Simulation summary

With PBEsol on HSE06 geometries, we obtain for a strontium–zirconium defect pair (Sr_Hf–Zr_Hf) in monoclinic HfO2 (charge -1, spin 1/2, about C1 symmetry, nucleus: Hf with 7 O at 1.97 to 2.28 Å, 2.1 Å from the atom with the most spin) (remark: the isotropic part lacks core polarization) an A_iso(¹⁷⁷Hf) of -15.1 MHz and an axial part (A∥ − A_iso)/2 of the ¹⁷⁷Hf hyperfine tensor of -1.02 MHz.
With DD-PBE0 on HSE06 geometries, we obtain for Mg on Hf's site next to Y on Hf's site in HfZrO4 (space group Pc) (polar orthorhombic phase, Hf and Zr in alternate (001) planes, charge 0, spin 1/2, about C1 symmetry, nucleus: Hf with 8 O at 2.04 to 2.63 Å, 2.63 Å from the atom with the most spin) (remark: a lower, rearranged state exists; the isotropic part lacks core polarization) an A_iso(¹⁷⁷Hf) of -9.82 MHz and an axial part (A∥ − A_iso)/2 of the ¹⁷⁷Hf hyperfine tensor of -0.43 MHz.